Simulation summary

r²SCAN run on As2HfNi4 (P42/mnm) (remark: the magnetic order is undecided) finished: magnetic moment = 0.1 μB/atom
r2SCAN+rVV10 run on AsInTe3 (P21/m) finished: magnetic moment = 0.0 μB/atom
r2SCAN+rVV10 run on F8MgTl2 (C2/m) finished: magnetic moment = 0.0 μB/atom
rev-vdW-DF2 run on Cd2Te3Zn (Cc) finished: magnetic moment = 0.0 μB/atom
r²SCAN run on TiPdCu2 (Pmmn) finished: magnetic moment = 0.0 μB/atom
r²SCAN run on CLiNaO3 (P-62m) finished: magnetic moment = 0.0 μB/atom
r2SCAN+rVV10 run on GaSnSr (P63/mmc) finished: magnetic moment = 0.0 μB/atom
r2SCANh run on Ag8Cd3Ga8PbS32Zn12 (P1) finished: magnetic moment = 0.0 μB/atom
B3LYP run on TiSn15O32 (Fmmm) finished: magnetic moment = 0.0 μB/atom
HSE run on Ga2Mg2N4Sr (C2/m) finished: magnetic moment = 0.0 μB/atom
HSE run on orthorhombic GeMgN2 finished: magnetic moment = 0.0 μB/atom
r²SCAN run on B2 AuZn (Pm-3m) finished: magnetic moment = 0.0 μB/atom
r2SCAN+D4 run on Nb2Te (P4/nmm) finished: magnetic moment = 0.0 μB/atom
r²SCAN run on HfN2Y (I41/amd) finished: magnetic moment = 0.0 μB/atom
HSE run on N24SnTa8Zn15 (P1) finished: magnetic moment = 0.0 μB/atom
r2SCAN+rVV10 run on Cl2CsI (R-3m) finished: magnetic moment = 0.0 μB/atom
HSE run on CaCu6O8 (Fm-3m) (remark: the magnetic order is undecided) finished: magnetic moment = 0.1 μB/atom
r²SCAN run on Rb2ThSi3O9 (P63/m) finished: magnetic moment = 0.0 μB/atom
r²SCAN run on GeO16Zr7 (P1) finished: magnetic moment = 0.0 μB/atom
r2SCAN+rVV10 run on Ac2MnO5 (Pnma) finished: magnetic moment = 0.0 μB/atom
B3LYP run on Pb7AlTi8O24 (Cm) finished: magnetic moment = 0.0 μB/atom
r²SCAN run on Ge15MoO56Sc16 (R-3m) (remark: the magnetic order is undecided) finished: magnetic moment = 0.0 μB/atom
r²SCAN run on O4TiZn2 (P4322) finished: magnetic moment = 0.0 μB/atom
r²SCAN run on BiSSc2 (Pnma) finished: magnetic moment = 0.0 μB/atom